Calculated properties

According to GGA-PBEsol, CsAg2Cl2I (P21/m) has a K0 of 11 GPa. According to PET-OMat-S (machine-learned potential), Pd has a K0 of 159 GPa. In the lab, it shows a bulk modulus of 187 GPa (fcc, 298 K, annealed). At the PET-OMAD-S+D3(BJ) (machine-learned potential) level, SnHfS2Se2 (P2/m) shows a K0 of 43 GPa. At the SevenNet-0 (machine-learned potential) level, Mo2W3Ta (Amm2) shows a K0 of 276 GPa. At the GGA-PBEsol level, Si6Ge3CSn2 (P1) shows a K0 of 82 GPa. At the PET-OMAD-S (machine-learned potential) level, Ga7As3PSb3 (P1) shows a K0 of 58 GPa. At the PET-OMat-S (machine-learned potential) level, Ga6PN5 (P31m) shows a K0 of 142 GPa. According to rigid-ion Morse (force field), Mg2SnSiO6 (Cc) has a K0 of 126 GPa.